Calculated properties

When a C atom (bonded to 3 H and N; one of 8 alike) of intact adsorbed Ti(NMe2)4 on bare GaAs(110) (coverage 0.74 per nm²) is calculated with PBEsol ΔSCF on r2SCAN+rVV10 geometries (remark: its lab check passed, but had no case like this), the E_B(C 1s) (adsorbate-free surface E_vac = 0, calibrated to one experimental line) is 291.12 eV.